DFT results

crystal & space group & system & functional & remark & result \\
\hline
W4VGe3 & I4/mcm & (001) plane strained biaxially by +1.5%, remaining dimensions unchanged & PBEsol & doubtful: the average over energy may be far from the value at the Fermi level itself, and can even change the other way & density of states within about 0.4 eV of the Fermi energy 0.552 states/eV per atom \\
PdFeOTe & Pmmn & spins up-down-up-down & PBEsol & - & density of states within about 0.4 eV of the Fermi energy 0.928 states/eV per atom; maximum spin magnetic moment on a single atom 2.707 μB; energy relative to the FM-initialized state 134.3 meV per Fe atom \\
Pt2Sn3Se10 & P-3m1 & in the Sn3Pt2S10 lattice & rev-vdW-DF2 & - & density of states within about 0.4 eV of the Fermi energy 0.204 states/eV per atom \\
Nb2Co2GeGa & Pmc21 & - & rSCAN & - & density of states within about 0.4 eV of the Fermi energy 0.661 states/eV per atom \\